- NaLiTaNbO6 in #146: r²SCAN (remark: doubtful: it includes the strain energy of another functional's geometry) energy relative to the composition-weighted average of NaLiNb2O6 and NaLiTa2O6 in their R3 forms 1.302 meV atom⁻¹